With r2SCAN, we obtain for an ordered alloy with In substituting for 1 of 8 Al atoms in AlN in P6_3mc (wurtzite phase, neutral Al7InN8 cell with P3m1 symmetry, sheared on the (10-10) plane in the [-12-10] direction, all other stresses relaxed to zero) an Al-N bond length (most elongated bond of this type) under a shear strain of 0% of 1.928 Å, an Al-N bond length (most elongated bond of this type) under a shear strain of 1.4% of 1.932 Å, an Al-N bond length (most elongated bond of this type) under a shear strain of 3.5% of 1.937 Å, an Al-N bond length (most elongated bond of this type) under a shear strain of 7% of 1.948 Å, an Al-N bond length (most elongated bond of this type) under a shear strain of 10.5% of 1.959 Å and an Al-N bond length (most elongated bond of this type) under a shear strain of 14% of 1.971 Å.